We ran r2SCAN on Ni2HfMgP2 in Pmn21, No. 31 and found that its net magnetic moment μ is 0.00 μ_B/atom. We ran r2SCAN on Be4TaC3 in P3m1, No. 156 (remark: the magnetic order is undecided) and found that its net magnetic moment μ is 0.04 μ_B/atom. When CoVP in Pnma, No. 62 is calculated with r2SCAN, the net magnetic moment μ is 0.00 μ_B/atom. When PtIrRh in I4mm, No. 107 is calculated with r2SCAN, the net magnetic moment μ is 0.00 μ_B/atom. When CrCoCu3Se4 in P-42m, No. 111 is calculated with r2SCAN, the net magnetic moment μ is 0.00 μ_B/atom. When InPt7 in Fm-3m, No. 225 is calculated with r2SCAN, the net magnetic moment μ is 0.00 μ_B/atom. When Sn3PtBa in I4mm, No. 107 is calculated with r2SCAN+rVV10, the net magnetic moment μ is 0.00 μ_B/atom. We ran r2SCAN+rVV10 on tungsten oxytrichloride (WOCl3) in P42nm, No. 102 and found that its net magnetic moment μ is 0.00 μ_B/atom. We ran r2SCAN on Ni2In-type CoMnSi in P63/mmc, No. 194 and found that its net magnetic moment μ is 0.00 μ_B/atom. We ran r2SCAN on Cu7Na2S8 in R-3m, No. 166 and found that its net magnetic moment μ is 0.00 μ_B/atom. We ran r2SCAN on cubic double perovskite cesium silver indium bromide and found that its net magnetic moment μ is 0.00 μ_B/atom. When FeP2O4F4 in C2, No. 5 is calculated with r2SCAN+U, the net magnetic moment μ is 0.00 μ_B/atom. When Rh3FeN in P4/mmm, No. 123 is calculated with PBE, the net magnetic moment μ is 0.00 μ_B/atom. We ran r2SCAN on PbKRbO3 in C2/c, No. 15 and found that its net magnetic moment μ is 0.00 μ_B/atom. When beryllium metaphosphate (BeP2O6) in I-42m, No. 121 is calculated with PBE, the net magnetic moment μ is 0.00 μ_B/atom. We ran r2SCAN on LiCuFe2Te4 in I-42m and found that its net magnetic moment μ is 0.00 μ_B/atom. When Al2Ru in P6422, No. 181 is calculated with PBE, the net magnetic moment μ is 0.00 μ_B/atom. We ran r2SCAN on ZnBaSbAs in P4/nmm, No. 129 and found that its net magnetic moment μ is 0.00 μ_B/atom. When NiCu4Li3O8 in C2/m, No. 12 is calculated with r2SCAN, the net magnetic moment μ is 0.14 μ_B/atom. We ran PBEsol on CsPaF6 in R-3 and found that its net magnetic moment μ is 0.00 μ_B/atom. When LiTl in Pm-3m is calculated with PBE, the net magnetic moment μ is 0.00 μ_B/atom. We ran r2SCAN+rVV10 on CsCo3Te3 in P63/m and found that its net magnetic moment μ is 0.00 μ_B/atom. When CrNaP2S6 in Fdd2, No. 43 is calculated with r2SCAN, the net magnetic moment μ is 0.30 μ_B/atom. We ran PBE on chromium vanadate (CrVO4) in Cmmm, No. 65 and found that its net magnetic moment μ is 0.50 μ_B/atom.